Simulation summary

monoclinic Ga<sub>2</sub>O<sub>3</sub>, chromium interstitial (Cr<sub>i</sub>)
functional: r2SCAN meta-GGA
Q<sub>Bader</sub>(Cr), q = +4: 2.08 e
Q<sub>Bader</sub>(Cr), q = +3: 1.84 e
Q<sub>Bader</sub>(Cr), q = +1: 1.04 e
Q<sub>Bader</sub>(Cr), q = 0: 1.09 e